Calculated properties

Q: What does PBEsol + a Boltzmann size-effect model give for Cu$_{3}$Sn (P6$_{3}$/mmc) (monocrystalline, zero surface specularity, mean over crystallographic orientations) (remark: not checked against measurements; its bulk resistivity comes from a calculation that missed its lab check)?
A: The resistivity at 295 K for a film thickness of 5 nm is 15.9 μΩ-cm, the resistivity at 295 K for a film thickness of 10 nm is 11.6 μΩ-cm, the resistivity at 295 K for a film thickness of 20 nm is 9.24 μΩ-cm and the resistivity at 295 K for a film thickness of 50 nm is 7.78 μΩ-cm.

Task: estimate the PBEsol + a Boltzmann size-effect model result for CaPt$_{5}$ (P6/mmm) (monocrystalline, zero surface specularity, mean over crystallographic orientations) (remark: not checked against measurements; its bulk resistivity comes from a calculation that missed its lab check).
Answer: resistivity at 295 K for a film thickness of 5 nm 29.5 μΩ-cm, resistivity at 295 K for a film thickness of 10 nm 23.3 μΩ-cm, resistivity at 295 K for a film thickness of 20 nm 20.1 μΩ-cm and resistivity at 295 K for a film thickness of 50 nm 18.2 μΩ-cm

Task: estimate the r2SCAN + a Boltzmann size-effect model result for ScOs$_{2}$ (P6$_{3}$/mmc) ((10-11) surface orientation, in-plane transport direction orthogonal to [-12-10], no grain boundaries, purely diffuse surface scattering) (remark: not checked against measurements; its bulk resistivity comes from a calculation that missed its lab check; the mean free path is too short for Boltzmann transport to be reliable).
Answer: resistivity at 295 K for a film thickness of 5 nm 61.4 μΩ-cm, resistivity at 295 K for a film thickness of 10 nm 55.9 μΩ-cm and resistivity at 295 K for a film thickness of 20 nm 53.4 μΩ-cm

Q: What does r2SCAN + a Boltzmann size-effect model give for CaNi2P2 (I4/mmm) ((101) top surface, current in that plane and perpendicular to [010], single crystal with fully diffuse surfaces) (remark: not checked against measurements; its bulk resistivity comes from a calculation that missed its lab check)?
A: The resistivity at 295 K for a film thickness of 5 nm is 19.5 μΩ-cm, the resistivity at 295 K for a film thickness of 10 nm is 15.2 μΩ-cm and the resistivity at 295 K for a film thickness of 20 nm is 12.9 μΩ-cm.

Task: estimate the r2SCAN + a Boltzmann size-effect model result for YAu$_{2}$Si$_{2}$ (I4/mmm) ((110) single crystal, transport along [1-11], fully diffuse surface scattering (p = 0)) (remark: not checked against measurements; its bulk resistivity comes from a calculation that missed its lab check).
Answer: resistivity at 295 K for a film thickness of 5 nm 32.1 μΩ-cm, resistivity at 295 K for a film thickness of 10 nm 25.1 μΩ-cm and resistivity at 295 K for a film thickness of 20 nm 21.4 μΩ-cm

Q: What does r2SCAN + a Boltzmann size-effect model give for LaPd (Cmcm) ((100) single crystal, transport along [001], fully diffuse surface scattering (p = 0)) (remark: not checked against measurements; its bulk resistivity comes from a calculation that missed its lab check)?
A: The resistivity at 295 K for a film thickness of 5 nm is 22.6 μΩ-cm, the resistivity at 295 K for a film thickness of 10 nm is 20.0 μΩ-cm and the resistivity at 295 K for a film thickness of 20 nm is 18.6 μΩ-cm.

Task: estimate the r2SCAN + a Boltzmann size-effect model result for Rh ((111) single crystal, transport along [10-1], fully diffuse surface scattering (p = 0)).
Answer: resistivity at 295 K for a film thickness of 5 nm 6.87 μΩ-cm, resistivity at 295 K for a film thickness of 10 nm 5.73 μΩ-cm and resistivity at 295 K for a film thickness of 20 nm 5.11 μΩ-cm

Q: What does r2SCAN + a Boltzmann size-effect model give for theta-CuGa2 (P4/mmm) ((101) top surface, current along [010], single crystal with fully diffuse surfaces) (remark: not checked against measurements; its bulk resistivity comes from a calculation that missed its lab check)?
A: The resistivity at 295 K for a film thickness of 5 nm is 12.5 μΩ-cm, the resistivity at 295 K for a film thickness of 10 nm is 9.54 μΩ-cm and the resistivity at 295 K for a film thickness of 20 nm is 7.94 μΩ-cm.

Task: estimate the PBEsol + a Boltzmann size-effect model result for tetragonal SnP (monocrystalline, zero surface specularity, mean over crystallographic orientations) (remark: not checked against measurements; its bulk resistivity comes from a calculation that missed its lab check).
Answer: resistivity at 295 K for a film thickness of 5 nm 33.7 μΩ-cm, resistivity at 295 K for a film thickness of 10 nm 23.8 μΩ-cm, resistivity at 295 K for a film thickness of 20 nm 18.4 μΩ-cm and resistivity at 295 K for a film thickness of 50 nm 15.0 μΩ-cm

Task: estimate the r2SCAN + a Boltzmann size-effect model result for Mg (I4/mmm) ((001) surface orientation, in-plane transport direction orthogonal to [100], no grain boundaries, purely diffuse surface scattering) (remark: in this method it relaxed into a higher symmetry; the lattice has imaginary phonons at 295 K in one or more functionals).
Answer: resistivity at 295 K for a film thickness of 5 nm 9.99 μΩ-cm, resistivity at 295 K for a film thickness of 10 nm 7.11 μΩ-cm and resistivity at 295 K for a film thickness of 20 nm 5.33 μΩ-cm

Task: estimate the r2SCAN + a Boltzmann size-effect model result for YAu$_{2}$ (I4/mmm) ((111) single crystal, transport along [1-10], fully diffuse surface scattering (p = 0)) (remark: not checked against measurements; its bulk resistivity comes from a calculation that missed its lab check).
Answer: resistivity at 295 K for a film thickness of 5 nm 30.9 μΩ-cm, resistivity at 295 K for a film thickness of 10 nm 21.6 μΩ-cm and resistivity at 295 K for a film thickness of 20 nm 16.6 μΩ-cm

Q: What does PBEsol + a Boltzmann size-effect model give for LaPt (Cmcm) (averaged over orientations, single crystal with fully diffuse surfaces) (remark: not checked against measurements; its bulk resistivity comes from a calculation that missed its lab check)?
A: The resistivity at 295 K for a film thickness of 5 nm is 28.1 μΩ-cm, the resistivity at 295 K for a film thickness of 10 nm is 22.2 μΩ-cm, the resistivity at 295 K for a film thickness of 20 nm is 19.2 μΩ-cm and the resistivity at 295 K for a film thickness of 50 nm is 17.4 μΩ-cm.

Q: What does r2SCAN + a Boltzmann size-effect model give for Al2Y (Fd-3m) ((111) top surface, current along [10-1], single crystal with fully diffuse surfaces) (remark: not checked against measurements; its bulk resistivity comes from a calculation that missed its lab check)?
A: The resistivity at 295 K for a film thickness of 5 nm is 43.4 μΩ-cm, the resistivity at 295 K for a film thickness of 10 nm is 36.2 μΩ-cm and the resistivity at 295 K for a film thickness of 20 nm is 32.1 μΩ-cm.

Task: estimate the PBEsol + a Boltzmann size-effect model result for SrNi3Ge2 (P63/mmc) (averaged over orientations, single crystal with fully diffuse surfaces) (remark: not checked against measurements; its bulk resistivity comes from a calculation that missed its lab check).
Answer: resistivity at 295 K for a film thickness of 5 nm 108 μΩ-cm, resistivity at 295 K for a film thickness of 10 nm 83.8 μΩ-cm, resistivity at 295 K for a film thickness of 20 nm 71.1 μΩ-cm and resistivity at 295 K for a film thickness of 50 nm 63.5 μΩ-cm

Q: What does PBEsol + a Boltzmann size-effect model give for HfCo2Si2 (I4/mmm) (averaged over orientations, single crystal with fully diffuse surfaces) (remark: not checked against measurements; its bulk resistivity comes from a calculation that missed its lab check)?
A: The resistivity at 295 K for a film thickness of 5 nm is 28.4 μΩ-cm, the resistivity at 295 K for a film thickness of 10 nm is 21.7 μΩ-cm, the resistivity at 295 K for a film thickness of 20 nm is 18.1 μΩ-cm and the resistivity at 295 K for a film thickness of 50 nm is 15.9 μΩ-cm.

Task: estimate the RPBE + a Boltzmann size-effect model result for Ti$_{2}$PbC (P6$_{3}$/mmc) (monocrystalline, zero surface specularity, mean over crystallographic orientations) (remark: not checked against measurements; its bulk resistivity comes from a calculation that missed its lab check).
Answer: resistivity at 295 K for a film thickness of 5 nm 55.1 μΩ-cm, resistivity at 295 K for a film thickness of 10 nm 44.0 μΩ-cm, resistivity at 295 K for a film thickness of 20 nm 38.3 μΩ-cm and resistivity at 295 K for a film thickness of 50 nm 35.1 μΩ-cm

Q: What does r2SCAN + a Boltzmann size-effect model give for Ti$_{3}$AlC$_{2}$ (P6$_{3}$/mmc) (monocrystalline, zero surface specularity, mean over crystallographic orientations) (remark: not checked against measurements; its bulk resistivity comes from a calculation that missed its lab check)?
A: The resistivity at 295 K for a film thickness of 5 nm is 64.4 μΩ-cm, the resistivity at 295 K for a film thickness of 10 nm is 47.8 μΩ-cm, the resistivity at 295 K for a film thickness of 20 nm is 38.7 μΩ-cm and the resistivity at 295 K for a film thickness of 50 nm is 33.2 μΩ-cm.

Task: estimate the r2SCAN + a Boltzmann size-effect model result for Li2PdGa (F-43m) ((001) top surface, current in that plane and perpendicular to [110], single crystal with fully diffuse surfaces) (remark: not checked against measurements; its bulk resistivity comes from a calculation that missed its lab check).
Answer: resistivity at 295 K for a film thickness of 5 nm 18.1 μΩ-cm, resistivity at 295 K for a film thickness of 10 nm 13.4 μΩ-cm and resistivity at 295 K for a film thickness of 20 nm 10.9 μΩ-cm

Q: What does r2SCAN + a Boltzmann size-effect model give for 4H-Ag (P63/mmc) (averaged over orientations, single crystal with fully diffuse surfaces)?
A: The resistivity at 295 K for a film thickness of 5 nm is 8.80 μΩ-cm, the resistivity at 295 K for a film thickness of 10 nm is 5.69 μΩ-cm, the resistivity at 295 K for a film thickness of 20 nm is 3.92 μΩ-cm and the resistivity at 295 K for a film thickness of 50 nm is 2.73 μΩ-cm.

Task: estimate the r2SCAN + a Boltzmann size-effect model result for Os (P6$_{3}$/mmc) ((0001) single crystal, transport along [11-20], fully diffuse surface scattering (p = 0)).
Answer: resistivity at 295 K for a film thickness of 5 nm 12.2 μΩ-cm, resistivity at 295 K for a film thickness of 10 nm 10.4 μΩ-cm and resistivity at 295 K for a film thickness of 20 nm 9.42 μΩ-cm

Q: What does r2SCAN + a Boltzmann size-effect model give for ZrNi$_{2}$Si$_{2}$ (I4/mmm) ((101) surface orientation, in-plane transport direction orthogonal to [010], no grain boundaries, purely diffuse surface scattering) (remark: not checked against measurements; its bulk resistivity comes from a calculation that missed its lab check)?
A: The resistivity at 295 K for a film thickness of 5 nm is 16.8 μΩ-cm, the resistivity at 295 K for a film thickness of 10 nm is 13.1 μΩ-cm and the resistivity at 295 K for a film thickness of 20 nm is 11.2 μΩ-cm.

Q: What does PBEsol + a Boltzmann size-effect model give for Cu$_{2}$Sb (P4/nmm) (monocrystalline, zero surface specularity, mean over crystallographic orientations) (remark: not checked against measurements; its bulk resistivity comes from a calculation that missed its lab check)?
A: The resistivity at 295 K for a film thickness of 5 nm is 19.4 μΩ-cm, the resistivity at 295 K for a film thickness of 10 nm is 14.4 μΩ-cm, the resistivity at 295 K for a film thickness of 20 nm is 11.6 μΩ-cm and the resistivity at 295 K for a film thickness of 50 nm is 9.98 μΩ-cm.

Task: estimate the r2SCAN + a Boltzmann size-effect model result for V$_{2}$GaC MAX phase ((10-11) surface orientation, in-plane transport direction orthogonal to [-12-10], no grain boundaries, purely diffuse surface scattering) (remark: not checked against measurements; its bulk resistivity comes from a calculation that missed its lab check).
Answer: resistivity at 295 K for a film thickness of 5 nm 62.0 μΩ-cm, resistivity at 295 K for a film thickness of 10 nm 51.6 μΩ-cm and resistivity at 295 K for a film thickness of 20 nm 46.2 μΩ-cm

Task: estimate the r2SCAN + a Boltzmann size-effect model result for beta1-NiZn (P4/mmm) ((110) single crystal, transport along [001], fully diffuse surface scattering (p = 0)) (remark: not checked against measurements; its bulk resistivity comes from a calculation that missed its lab check).
Answer: resistivity at 295 K for a film thickness of 5 nm 6.36 μΩ-cm, resistivity at 295 K for a film thickness of 10 nm 4.76 μΩ-cm and resistivity at 295 K for a film thickness of 20 nm 3.77 μΩ-cm